First-principles data

an N vacancy with added 2 F near the interface of Al2O3 on GaN(0001), 0.9 Å into the GaN from interface 2, the N face, (000-1), of GaN against Al2O3; HISS (remark: one site in one model; shallow levels aren't counted; includes a wider rearrangement of the stack; its depth differs with its charge); charge state stable throughout the band gap of GaN 1 e